DFT results

Task: estimate the WC result for Co-site Ni (NiCo) in PtCoO2 (space group R-3m) (14.3% Ni).
Answer: DOS within ~0.4 eV of EF 0.377 states/eV per atom, electron spin polarization in an energy window around EF 18.65 %, total spin magnetic moment of the cell 1.375 Bohr magnetons and largest atomic spin magnetic moment 1.011 Bohr magnetons

Q: What does HISS give for Sn-site Ge (GeSn) in cubic niobium stannide (1 in 8)?
A: The DOS within ~0.4 eV of EF is 0.859 states/eV per atom.

Task: estimate the GAM result for Bi-site As (AsBi) in Au4InBiSb2 (space group I4/mmm) (1 in 4).
Answer: DOS within ~0.4 eV of EF 0.468 states/eV per atom

Task: estimate the TPSS result for LaZrSi (space group P4/nmm).
Answer: DOS within ~0.4 eV of EF 1.202 states/eV per atom

Q: What does PBEsol give for Ba2Ni3PdP8 (space group P-4m2) (remark: doubtful)?
A: The DOS within ~0.4 eV of EF is 0.342 states/eV per atom.

Q: What does HSE06 give for MgCo6Zn6 (space group Immm)?
A: The DOS within ~0.4 eV of EF is 0.233 states/eV per atom, the electron spin polarization in an energy window around EF is 22.68 % and the largest atomic spin magnetic moment is 1.892 Bohr magnetons.

Task: estimate the r2SCAN+rVV10 result for W-site Fe (FeW) in WSnS4 (space group Cm) (1 in 6).
Answer: DOS within ~0.4 eV of EF 0.288 states/eV per atom, electron spin polarization in an energy window around EF 0.72 %, total spin magnetic moment of the cell 0.366 Bohr magnetons and largest atomic spin magnetic moment 1.906 Bohr magnetons

Q: What does r2SCAN give for a neutral Zr-site vacancy (VZr) in ZrRuAu2 (space group P4/mmm) (32-atom cell) (remark: doubtful)?
A: The DOS within ~0.4 eV of EF is 0.565 states/eV per atom.

Task: estimate the vdW-DF3-opt2 result for Ti6In2N (space group P4/mmm).
Answer: DOS within ~0.4 eV of EF 1.159 states/eV per atom

Task: estimate the HISS result for a neutral Ir-on-Sc antisite (IrSc) (next to 4 Ir, 4 Pd and 6 Sc) in Sc4IrPd3 (space group P4/mmm) (32-atom cell).
Answer: DOS within ~0.4 eV of EF 0.431 states/eV per atom

Task: estimate the MS-PBEl result for Nb14VPt (space group P4/mmm).
Answer: DOS within ~0.4 eV of EF 1.077 states/eV per atom

Q: What does LDA give for a neutral Pd-on-Al antisite (PdAl) in Pd5Al2 (space group P-1) (28-atom cell)?
A: The DOS within ~0.4 eV of EF is 0.464 states/eV per atom.

Task: estimate the r2SCAN-L result for 1T'-tantalum ditelluride.
Answer: DOS within ~0.4 eV of EF 0.408 states/eV per atom

Q: What does r2SCAN-L give for In-site Zn (ZnIn) in Au3Ag7In2 (space group P2/m) (1 in 4)?
A: The DOS within ~0.4 eV of EF is 0.286 states/eV per atom.

Q: What does PBEsol give for a neutral N-site vacancy (v_N) in V4CP2N (space group P-3m1) (32-atom cell)?
A: The DOS within ~0.4 eV of EF is 0.542 states/eV per atom.

Task: estimate the v2-sregTM result for Fe-site Ca (CaFe) (next to 4 Fe and 4 Ge) in D03 Fe3Ge (1 in 24).
Answer: DOS within ~0.4 eV of EF 0.772 states/eV per atom, electron spin polarization in an energy window around EF -37.62 %, total spin magnetic moment of the cell 50.88 Bohr magnetons and largest atomic spin magnetic moment 2.542 Bohr magnetons